According to WC, V$_{H}^{0}$ in KCuH$_2$ [I-42d] (cell size N$_{atoms}$ = 32) has a net magnetic moment of the simulation cell (spin only) of 0.926 μ_B and a maximum spin magnetic moment on a single atom of 0.048 μ_B.
According to r2SCAN meta-GGA, Lu$_{Sc}$ in ScCu$_5$ [F-43m] (1 in every 4 substituted) has an energy of substitution of -0.10 eV.
According to HSE06 hybrid DFT, PbCd3S4 [Cm] has a calculated widest DOS gap near the Fermi level E$_F$ of 2.182 eV and a calculated E$_{LUMO}$ − E$_{HOMO}$ of 2.182 eV.
At the HSE06 hybrid DFT level, a (001)-oriented SrY$_2$F$_8$ surface [C2] (slab thickness = 10.3 Å) shows a surface formation energy of 0.44 J m-2.
According to PET-MAD-S 1.6 (machine-learned potential), Zr$_4$NbN$_4$ [I4/m] has a frequency of the lowest Γ-point optical mode (negative values denote imaginary frequencies) of 152.7 cm-1.
According to GGA-PBEsol, a (100)-oriented LaNiRuGe$_2$ surface [I-4m2] (slab thickness = 8.1 Å) (remark: doubtful: the cells may differ in a second way, such as a distortion that only some of them made, so their differences needn't come from the stated change) has a surface formation energy of 1.55 J m-2.
At the revPBE0 level, Ba4Sr4Cu3AgSb4 [P-43m] (remark: doubtful: it includes the strain energy of another functional's geometry) shows a formation energy referenced to the F-43m phases of BaSrAgSb and BaSrCuSb of 0.470 meV atom⁻¹.
According to GGA-PBEsol, Zr6B2CS3 [C2/m] has a frequency of the lowest Γ-point optical mode (negative values denote imaginary frequencies) of 118.0 cm-1.
According to GGA-PBEsol, Mg$_2$CdSc$_6$In$_3$ [C2/m] has an average volume per atom of 21.7 Å^3/atom.
At the EAM (force field) level, Au7Ag2 [P-31m] shows a frequency of the lowest Γ-point optical mode (negative values denote imaginary frequencies) of 45.61 cm-1.
According to r2SCAN meta-GGA, a (11-20)-oriented CuCoS$_2$ surface [R-3m] (slab thickness = 11.6 Å) has a calculated band-gap energy of 0.37 eV.
According to SevenNet-0 (machine-learned potential), V$_{O}^{0}$ (site 3 of 8) in SrUSe$_2$O$_8$ [P-1] (pure-element reservoirs, 24-atom supercell) has a formation enthalpy of 2.44 eV.
According to BEEF-vdW, RuInSn [P4/mbm] has an average DOS within approximately ±0.4 eV of the Fermi level of 0.577 states/eV per atom.
At the GGA-PBEsol level, a (100)-oriented BaCoRhGe$_2$ surface [I-4m2] (slab thickness = 4.1 Å) shows a surface formation energy of 1.31 J m-2.
According to HSE06 hybrid DFT, a (100) film of CsBi2F7 (about 7 Å thick (on the ordered crystal's own axes), with Cl for the outermost F) has a calculated smallest direct gap of 4.716 eV.
According to r2SCAN meta-GGA, F$_{i}^{0}$ in alpha-BiSeO$_3$Cl (cell size N$_{atoms}$ = 24) has a net magnetic moment of the simulation cell (spin only) of 1 μ_B and a maximum spin magnetic moment on a single atom of 0.205 μ_B.